Task: estimate the r2SCAN result for a Ga atom (bonded to 5 O; 3.79 Å from the defect) at an O vacancy (charge 0; the missing O was bonded to 1 In and 2 Ga; nearest metals Ga at 1.6 Å, In at 1.6 Å, Ga at 2.7 Å, Ga at 3.0 Å and In at 3.2 Å) in a-In-Ga-O (cation ratio In:Ga = 1:1) (remark: not checked against measurements; a learned potential made the glass; with the core hole its sign may differ).
Answer: initial-state Ga 1s binding energy relative to the average for gallium in the defect-free film -0.10 eV and initial-state Ga 1s core-level binding energy shift relative to the same atom in the defect-free structure -0.02 eV

Task: estimate the r2SCAN result for a Ga atom (bonded to 5 O; 3.68 Å from the defect) at an O vacancy (charge 0; the missing O was bonded to 4 Ga; nearest metals Ga at 1.4 Å, Ga at 2.0 Å, Ga at 2.1 Å, Ga at 2.2 Å and Ga at 3.4 Å) in amorphous Ga$_{2}$O$_{3}$ (remark: not checked against measurements; a learned potential made the glass; with the core hole its sign may differ).
Answer: initial-state Ga 1s binding energy relative to the average for gallium in the defect-free film -0.13 eV and initial-state Ga 1s core-level binding energy shift relative to the same atom in the defect-free structure -0.23 eV

Task: estimate the r2SCAN result for a Ga atom (bonded to 4 O; to 5 O without the defect; 2.31 Å from the defect) at an O vacancy holding one H (charge +1; as H on metal; the missing O was bonded to 2 Ga and 1 Zn; nearest metals Ga at 1.8 Å, Zn at 2.3 Å, Ga at 2.3 Å, Zn at 3.1 Å and Ga at 3.1 Å) in amorphous InGaZnO_x (In/Ga/Zn molar ratio 1/3/6) (remark: not checked against measurements; a learned potential made the glass; without the cell's charged background, about 0.2 eV higher per unit of positive charge; with the core hole its sign may differ).
Answer: initial-state Ga 1s binding energy relative to the average for gallium in the defect-free film 0.29 eV and initial-state Ga 1s core-level binding energy shift relative to the same atom in the defect-free structure 0.33 eV

Task: estimate the r2SCAN result for a Ga atom (neighbours O at 1.80, 1.86, 1.86 and 1.92 Å; nearest metal Ga at 2.72 Å; 2.75 Å from the defect) at an O vacancy (charge +2; the missing O was bonded to 2 Ga and 1 Zn; nearest metals Ga at 1.6 Å, Zn at 1.9 Å, Zn at 2.5 Å, Ga at 2.8 Å and Zn at 3.1 Å) in amorphous InGaZnO4 (remark: not checked against measurements; a learned potential made the glass; includes a lasting rearrangement of the glass; without the cell's charged background, about 0.2 eV higher per unit of positive charge; with the core hole its sign may differ).
Answer: initial-state Ga 1s binding energy relative to the average for gallium in the defect-free film 0.18 eV and initial-state Ga 1s core-level binding energy shift relative to the same atom in the defect-free structure 0.73 eV

Task: estimate the r2SCAN result for a Ga atom (with a share of the trapped electrons; neighbours O at 1.87, 1.94, 1.97 and 2.32 Å; nearest metal In at 2.78 Å; 1.45 Å from the defect) at an O vacancy (charge 0; the missing O was bonded to 2 In and 1 Ga; nearest metals Ga at 1.4 Å, In at 1.8 Å, In at 2.3 Å, Zn at 2.7 Å and Zn at 3.4 Å) in amorphous InGaZnO_x (In/Ga/Zn molar ratio 4/2/3) (remark: not checked against measurements; a learned potential made the glass; with the core hole its sign may differ).
Answer: initial-state Ga 1s binding energy relative to the average for gallium in the defect-free film 0.22 eV and initial-state Ga 1s core-level binding energy shift relative to the same atom in the defect-free structure 0.22 eV

Task: estimate the r2SCAN result for a Ga atom (bonded to 5 O; 3.88 Å from the defect) at an O vacancy (charge +2; the missing O was bonded to 3 Ga; nearest metals Ga at 2.5 Å, Ga at 2.6 Å, Ga at 2.8 Å, Zn at 3.5 Å and Ga at 3.6 Å) in amorphous InGaZnO_x (In/Ga/Zn molar ratio 1/2/1) (remark: not checked against measurements; a learned potential made the glass; includes a lasting rearrangement of the glass; without the cell's charged background, about 0.2 eV higher per unit of positive charge; with the core hole its sign may differ).
Answer: initial-state Ga 1s binding energy relative to the average for gallium in the defect-free film 0.28 eV and initial-state Ga 1s core-level binding energy shift relative to the same atom in the defect-free structure 0.05 eV

Q: What does r2SCAN give for a Ga atom (bonded to 4 O; 3.44 Å from the defect) at an O vacancy holding one H (charge -1; as H on metal; the missing O was bonded to 2 Ga and 2 Zn; nearest metals Zn at 1.9 Å, Ga at 2.1 Å, Ga at 2.1 Å, Zn at 2.2 Å and Zn at 3.2 Å) in amorphous Ga-Zn oxide (Ga:Zn = 1:1) (remark: not checked against measurements; a learned potential made the glass; metals trap two of the electrons, and in HSE06 such forms are almost never as stable as charge +1; without the cell's charged background, about 0.2 eV higher per unit of positive charge; with the core hole its sign may differ)?
A: The initial-state Ga 1s binding energy relative to the average for gallium in the defect-free film is 0.57 eV and the initial-state Ga 1s core-level binding energy shift relative to the same atom in the defect-free structure is 0.00 eV.

Q: What does r2SCAN give for a Ga atom (bonded to 4 O; 2.65 Å from the defect) at interstitial H (charge +1; as a hydroxyl; nearest metals In at 2.4 Å, In at 2.6 Å, Ga at 2.6 Å, Ga at 2.6 Å and Zn at 2.7 Å) in amorphous In-Ga-Zn oxide (In:Ga:Zn = 3:2:1) (remark: not checked against measurements; a learned potential made the glass; without the cell's charged background, about 0.2 eV higher per unit of positive charge; with the core hole its sign may differ)?
A: The initial-state Ga 1s binding energy relative to the average for gallium in the defect-free film is -0.10 eV and the initial-state Ga 1s core-level binding energy shift relative to the same atom in the defect-free structure is 0.07 eV.

Q: What does r2SCAN give for a Ga atom (bonded to 4 O; 2.59 Å from the defect) at interstitial H (charge +1; as a hydroxyl; nearest metals Ga at 2.3 Å, Ga at 2.4 Å, Ga at 2.6 Å, Zn at 2.7 Å and In at 2.7 Å) in amorphous InGaZnO_x (In/Ga/Zn molar ratio 2/2/1) (remark: not checked against measurements; a learned potential made the glass; without the cell's charged background, about 0.2 eV higher per unit of positive charge; with the core hole its sign may differ)?
A: The initial-state Ga 1s binding energy relative to the average for gallium in the defect-free film is 0.14 eV and the initial-state Ga 1s core-level binding energy shift relative to the same atom in the defect-free structure is 0.16 eV.

Task: estimate the r2SCAN result for a Ga atom (neighbours O at 1.85, 1.87, 1.89 and 2.08 Å; H at 1.76 Å; nearest metal In at 3.12 Å; 1.76 Å from the defect) at interstitial H (charge -1; as H on metal; nearest metals Ga at 1.8 Å, In at 2.1 Å, Zn at 2.6 Å, Zn at 2.7 Å and In at 3.0 Å) in amorphous In-Ga-Zn oxide (In:Ga:Zn = 2:1:1) (remark: not checked against measurements; a learned potential made the glass; usually not the lowest form at this charge; without the cell's charged background, about 0.2 eV higher per unit of positive charge; with the core hole its sign may differ).
Answer: initial-state Ga 1s binding energy relative to the average for gallium in the defect-free film -0.06 eV and initial-state Ga 1s core-level binding energy shift relative to the same atom in the defect-free structure -0.13 eV